Simulation summary

Q: What does DFT-HSE06 give for the V_Si–B_Si center in diamond cubic Si (Fd-3m) (charge 0, spin 1/2, about Cs symmetry, nucleus: Si with 3 Si at 2.37 to 2.47 Å, 3.7 Å from the atom with the most spin, mean of 2 alike) (remark: the isotropic part lacks core polarization)?
A: The weakest principal silicon-29 hyperfine coupling is -42.2 MHz, the ²⁹Si principal hyperfine coupling constant (intermediate in magnitude) is -44.1 MHz and the ²⁹Si HF tensor principal value Aii (largest in magnitude) is -52.1 MHz.